Calculated properties

Se on N's site in free-standing monolayer h-BN | r²SCAN+rVV10+SOC (remark: such values missed their lab check) | ε(+1/0) − Ev: 2.50 eV | ε(+1/0) − E_vac: -3.54 eV | ε(0/-1) − Ev: 3.98 eV | ε(0/-1) − E_vac: -2.06 eV
bare (110) face of NiAl, surface Al atom (bonded to 6 Ni and 2 Al, and to Cl of the adsorbate; 0.2 Å above the adsorbate-free surface's top heavy atom; one of 2 alike) beside intact adsorbed MoO2Cl2, θ = 1.08 nm⁻² | PBEsol ΔSCF on r²SCAN+rVV10 geometries (remark: its lab check passed, but had no case like this) | Al 2p3/2 binding energy shift relative to the substrate peak: 0.43 eV
Zr vacancy in amorphous ZrB₂, mean of the per-site values | PBEsol on r²SCAN geometries (remark: not checked against measurements; a learned potential made the glass; sites were chosen for an easy hop of the host's atom) | energy barrier for a neighboring Zr atom to hop into the vacancy: 1.40 eV
clean (0001) facet of Ru, bis(ethylcyclopentadienyl)ruthenium adsorbed on a full inhibitor layer of benzenethiol (bound by PhSH → C6H5* + S* + ½ H2; 1.9 per nm²), less one molecule per cell,, supercell area of 1.57 nm² | transition-state theory on optB88-vdW//r²SCAN+rVV10 (remark: not checked against measurements; the inhibitors move aside, over an unknown barrier; with estimated vibrations) | Arrhenius activation energy of molecular desorption at 250 °C: 1.77 eV | decadic logarithm of the molecular desorption rate constant in s⁻¹ at 150 °C: -2.6 | decadic logarithm of the molecular desorption rate constant in s⁻¹ at 250 °C: 1.4 | decadic logarithm of the molecular desorption rate constant in s⁻¹ at 350 °C: 4.1
hydroxylated α-Al2O3(0001), with 15.3 bridging OH per nm², Zr atom (bonded to 4 N, and to O of the surface) of intact adsorbed Zr(NMe2)4, coverage 0.73 per nm² | HSE06 ΔSCF on r²SCAN+rVV10 geometries (remark: its lab check passed, but had no case like this; its calibration, in a metal, may not carry over; less sure for a transition metal in a compound) | Zr 3d5/2 XPS peak position on a binding-energy scale zeroed at the adsorbate-free surface's vacuum level and calibrated with one measured line: 184.82 eV
IrSi(011) (axes b < a < c), Si-terminated, with an atomic O adlayer, A = 1.57 nm² | RPBE//rev-vdW-DF2 (remark: not checked against measurements; the surface itself rearranges) | adlayer formation energy per adsorbate at 7.6/nm², with gas-phase O₂ as the reference state: -2.14 eV | adlayer formation energy per adsorbate at 10.2/nm², with gas-phase O₂ as the reference state: -2.04 eV
m-HfO₂, Sr_Hf center, M_tot = 0 μ_B at q = 0, M_tot = 1 μ_B at q = -1, metastable state at q = 0 | HISS (remark: one charge is never the lowest (negative U); from an extrapolated curve; such values missed their lab check) | E_rel (q = 0, from the q = -1 geometry): 3.04 eV | Huang–Rhys factor on the q = 0 potential energy surface, starting from the q = -1 structure: 64
a-In–Ga–Zn–O with cation ratio In:Ga:Zn = 1:2:1, Ga atom (bonded to 5 O; 2.38 Å from the defect) at interstitial H (charge +1; as a hydroxyl; nearest metals Ga at 2.4 Å, Ga at 2.4 Å, Zn at 2.4 Å, Ga at 2.7 Å and Zn at 2.9 Å) | DFT-r2SCAN (remark: not checked against measurements; a learned potential made the glass; without the cell's charged background, about 0.2 eV higher per unit of positive charge; with the core hole its sign may differ) | initial-state Ga 1s core-level shift (CLS) from the mean Ga binding energy in the defect-free film: 0.37 eV | defect-induced initial-state shift in the Ga 1s binding energy of the same atom: 0.40 eV